Computed values

[HSE] orthorhombic Li₂SO₄ (space group Cmcm, #63): lattice parameter a = 5.542 angstrom, b = 8.154 angstrom, cell parameter along the c axis = 6.096 angstrom
[r²SCAN+D3(BJ)] monoclinic Sr₃Ag₂In₉ (space group C2/m, #12), neutral In self-interstitial, 28-atom supercell, referenced to the pure elements: formation enthalpy = 1.6 eV
[r²SCAN] trigonal Cs₂LaLuS₄ (space group P3̄m1, #164), neutral H interstitial, cell size N_atoms = 32: net magnetic moment of the simulation cell (spin only) = 1 μB, maximum local spin moment = 0.159 μB
[HSE] (110)-oriented cubic NbNiCuAl surface (space group F4̄3m, #216), 8.5 Å slab (remark: doubtful: it includes the strain energy of another functional's geometry): surface formation energy = 1.9 J/m2
[r²SCAN] (010)-oriented orthorhombic Mg₅Rh₆Si surface (space group Cmmm, #65), 19.3 Å slab: average nearest-neighbour interatomic distance = 2.559 angstrom, z_max − z_min of the slab's atomic positions = 17.77 angstrom, closest atom–atom distance = 2.430 angstrom
[GGA-PBEsol] tetragonal CaLaZn (space group I4mm, #107): volume = 29 Å^3/atom
[r²SCAN] tetragonal Y₃Au₂Ag (space group P4/mmm, #123): lattice parameter a = 3.600 angstrom, cell parameter along the c axis = 10.78 angstrom
[vdW-DF-cx] La8PdSn2, (001) film, about 13 Å thick (on the ordered crystal's own axes), with Lu for the outermost La: density of states within about 0.2 eV of the Fermi energy = 1.020 states/eV per atom